Within r2SCAN, the sulfur–tantalum complex (S_O–Ta_Hf) in monoclinic hafnia (charge +1, on the O site with 3 Hf at 2.04 to 2.14 Å) (remark: such values missed their lab check) is found to have an initial-state O 1s binding-energy shift from the perfect crystal (one atom 2.2 Å from the defect's centre, the 3rd highest in value of 3 sorts there) of 0.23 eV, an initial-state O 1s binding-energy shift from the perfect crystal (one atom 2.2 Å from the defect's centre, the 2nd highest in value of 3 sorts there) of 0.42 eV, an initial-state O 1s binding-energy shift from the perfect crystal (one atom 2.2 Å from the defect's centre, the highest in value of 3 sorts there) of 0.83 eV, an initial-state O 1s binding-energy shift from the perfect crystal (one atom 2.3 Å from the defect's centre) of 0.38 eV, an initial-state O 1s binding-energy shift from the perfect crystal (one atom 2.9 Å from the defect's centre) of 0.72 eV and an initial-state O 1s binding-energy shift from the perfect crystal (one atom 3.1 Å from the defect's centre) of 0.74 eV.
Within HISS, the hafnium–vacancy complex (Hf_Ga–Vac_O) in beta-gallium(III) oxide (on the Ga site with 6 O neighbours at a mean 2.00 Å and the O site with 4 Ga neighbours at a mean 2.01 Å, net spin 1 μB at charge +2 and 0 μB at charge +1, in a metastable form at charge +2 and +1) (remark: one charge is never the lowest (negative U); the pair isn't bound at some charges) is found to have a mass-weighted displacement ΔQ between the charge states (+2/+1) of 3.81 amu^½ Å and a largest displacement of an atom between the charge states (+2/+1) of 0.33 Å.
the reaction HI* → H* + I* on Ru(0001) precovered with 1.9 (Cp) per nm² (1.59 nm² cell) was studied in harmonic transition-state theory on r2SCAN+rVV10//rev-vdW-DF2 (remark: the same calculation in rev-vdW-DF2 missed its lab check on clean surfaces' barriers), where its log10 of the forward rate constant in s⁻¹ (200 °C) equals 10.4, its log10 of the forward rate constant in s⁻¹ (300 °C) equals 10.8, its log10 of the forward rate constant in s⁻¹ (400 °C) equals 11.1 and its log10 of the backward rate constant in s⁻¹ (300 °C, per site at unit coverages) equals -10.3.
The band of the symmetric C-H stretch of CH2 bonded to C and Si (one mode per cell) at the reacting site after the step O-H* + O-Si(nPr)Cl2* → (O)2Si(nPr)Cl* + HCl (earlier: Si(nPr)Cl3 binds at O-H and loses Cl as HCl) on amorphous SiO2 with a surface OH density of 4.1 nm⁻² (1.5 nm² cell) was studied in PBEsol (remark: one small patch, and a learned potential made the glass; the product may have lower forms), where its mean length of the stretching bonds equals 1.108 Å.
Within r2SCAN ΔSCF, the gallium–germanium complex (Ga_Zr–Ge_Zr) in m-zirconium dioxide (charge -3, atom: Ga with 6 O at 1.93 to 2.31 Å, part of the defect) (remark: such values missed their lab check, which had only other elements) is found to have a core-level Ga 2p binding-energy shift (relative to Ga on Zr's site at charge -1) of -0.46 eV, an initial-state part of the Ga 2p shift (relative to Ga on Zr's site at charge -1) of -0.45 eV and a final-state (screening) part of the Ga 2p shift (relative to Ga on Zr's site at charge -1) of -0.01 eV.
Within HSE06, a silver interstitial defect in alpha-aluminum oxide [No. 167] (net spin 0 μB at charge +1 and 1 μB at charge 0) (remark: the same atoms are lower as another defect; one charge is never the lowest (negative U); from an extrapolated curve; such barriers missed their lab check, and real ones can be far lower) is found to have a classical capture barrier from the configuration-coordinate curves (electron capture at charge +1) of 0.05 eV and a Marcus capture barrier (electron capture at charge +1) of 0.04 eV.
Within r2SCAN, Mo solute atom in the Σ7 (321)/[-111] symmetric tilt GB in face-centred cubic Ir (substituting for Ir 3.5 Å from the boundary plane, one solute atom per 0.83 nm²) (remark: this method missed its lab check) is found to have a segregation energy from a substitutional site in bulk Ir (negative if bound) of 0.12 eV.
Within rev-vdW-DF2, the reaction Al(N(CH3)2)2(Cp)* → Al(N(CH3)2)(Cp)* + N(CH3)2* on Al-terminated D023-ZrAl3(110) (remark: this method puts whole depositions too far uphill) is found to have a reaction energy (each species adsorbed separately) of -0.58 eV.
The band of the bend of GeH bonded to three Si (2 modes per cell) at the reacting site after the step SnH4(g) → SnH3* + H* (at neighbouring atoms of two dimers in one row (bare Ge and bare Ge)) on bare Si(001) slab with the (2×1) reconstruction (2.4 nm² cell) was studied in r2SCAN+rVV10 (remark: the product may have lower forms), where its harmonic wavenumber (intensity-weighted mean) equals 573 cm-1 and its harmonic wavenumber with D in place of H equals 408 cm-1.